DFT results

crystal, space group, case, theory, remark, energy of substitution [eV]
Janus SnSSe, -, "As_{S}, 1 in 9", SevenNet-l3i5+D3(BJ) (machine-learned potential), -, 1.28
CoNi2Al3, P-3m1, "Ga_{Co}, 1 in 6", MACE-MPA-0 (machine-learned potential), -, 1.61
4H-Ag, P63/mmc, "Pt substituting for Ag (site 2 of 2), 1 in 36", DFT-PBE, -, 0.08
Ga3PAs2, Cm, "N substituting for P, 1 in 6", DFT-PBE, -, 1.39
Ge3N4, I-43d, "C_{N}, 1 in 16", DFT-PBE, doubtful: it includes the strain energy of another functional's geometry, 2.08
YTaO4, P2_1, "H_{O} (site 2 of 4), 1 in 16", DFT-PBE, -, 5.05
NbWS2Se2, P3m1, "P_{Se} (next to 3 Nb), 1 in 8", PET-MAD-S 1.6 (machine-learned potential), doubtful: it includes the strain energy of another functional's geometry, 1.31
Zn2SeTe, R3m, "Sb_{Se}, 1 in 7", DFT (LDA), doubtful: it includes the strain energy of another functional's geometry, 1.99
NaMo3Se3, P6_3/m, "Ca_{Na}, 1 in 4", DFT-PBEsol, -, -0.77
MoVSeTe3, P3m1, "Br_{Te} (site 1 of 3), 1 in 12", DFT (LDA), doubtful: it includes the strain energy of another functional's geometry, -0.33
B2 AlNi, Pm-3m, "Ge substituting for Al, 1 in 16", MS2, doubtful: it includes the strain energy of another functional's geometry, 0.84
In2Ga3AlSbAs5, Cm, "Cd substituting for In (next to 2 As and 2 Sb), 1 in 6", MACE-MPA-0+D3(BJ) (machine-learned potential), -, 0.24
Ge3Si3N8, P-6, "In_{Si}, 1 in 6", SevenNet-l3i5+D3(BJ) (machine-learned potential), -, 5.40
Ag2PdO2, C2/m, "Bi substituting for Pd, 1 in 7", DFT-PBEsol, doubtful: it includes the strain energy of another functional's geometry, -0.04
Al4Sb3As, P-43m, "Si_{Al}, 1 in 16", revPBE+D3(BJ), -, 1.54
Si3GeSn2, Imm2, "P substituting for Si (next to 4 Sn), 1 in 15", RPBE, doubtful: it includes the strain energy of another functional's geometry, 0.01